DFT results

- wurtzite ZnO alloyed with Be at 8.33% of the cation sites, film orientation (0001), +1% biaxial strain, Zn44Be4O48 simulation cell, one quasi-random structure: r2SCAN+rVV10 mean internal parameter u 0.3847
- wurtzite-phase ZnO in which sulfur occupies 4.17% of the anion positions, no external stress, supercell composition Zn48O46S2: r2SCAN+rVV10 mean internal parameter u 0.3794